Formula & Symmetry & System & Functional & Theoretical band gap [eV] & lab value \\
\hline
GaAl2InO6 & Cm & +2% biaxial (001) strain at constant perpendicular cell length & GGA-PBE & 1.9 & - \\
TaNbO5 & Cmcm & at 2 gigapascals & GGA-PBE & 1.4 & - \\
In4Te2SeS & P3m1 & P3m1 order with 25% unlike pairs & PBE0@PBE & 0.6 & - \\
Hf3V2Se10 & P-3m1 & under biaxial strain of -1.5% in the (0001) plane & PBE+D3(BJ) & 0.0 & - \\
Ti4Ni4GeSi3 & Pm & sheared by +2.25% between the [010] and [001] axes & DFT-LDA & 0.0 & - \\
TiW & Pm-3m & uniaxial strain ε = +1.2% along [111] & r²SCAN & 0.0 & - \\
Ge3SiO8 & Cmmm & - & HSE06@PBE & 4.2 & - \\
MgZnO2 & Cm & Cm order with 54% unlike pairs & r2SCAN+D4 & 2.4 & Mg0.5Zn0.5O (alloy): band gap 4.5 eV (film, metastable solid solution) \\
TlGeBrI2 & Cm & on the lattice of CsGeBrI2 & PBEsol0 & 2.0 & - \\
InGa2P2As & Imm2 & - & GW (G0W0@PBE) & 1.5 & - \\
AlZrGeN & P-6m2 & at 1.5 GPa & GGA-PBEsol & 0.0 & - \\
FeCo6Pt7 & P4/mmm & at 10 gigapascals & GGA-PBE & 0.0 & - \\
Sn4Se5S3 & Cm & - & HSE06@PBE & 1.3 & - \\
CSi3 & R-3m & - & LAK & 0.0 & - \\
HfMo3N4 & P-3m1 & -3% biaxial strain in the (0001) plane & GGA-PBE & 0.0 & - \\
L12 NiPd3 & - & fixed Al3Ni cell & GGA-PBE & 0.0 & - \\
T′-La2CuO4 & I4/mmm & +0.75% shear strain between [100] and [001] & optB88-vdW & 0.0 & - \\
marcasite-type RuAs2 & Pnnm & uniaxial strain ε = +1.5% along [010] & GGA-PBE & 0.4 & unstrained RuAs2 (Pnnm): optical gap 0.8 eV (powder, 295 K, approximate, diffuse reflectance) \\
PtPd & R-3m & - & DFT-LDA & 0.0 & - \\
InGaSe2 & - & 2D form, in-plane strain: +0.75%, biaxial & rev-vdW-DF2 & 1.2 & - \\
SnSb2O6 & R3 & uniaxial strain ε = +1.5% along [11-20] & PBE+D3(BJ) & 1.3 & - \\
CdHgTe2 & P3m1 & at 1 gigapascals & DFT-LDA & 0.0 & - \\
W3MnCo4P4 & Pm & under biaxial strain of +1.6% in the (010) plane & GGA-PBEsol & 0.0 & - \\
Pd3Rh3SbBi5 & Cm & - & GGA-PBE & 0.0 & - \\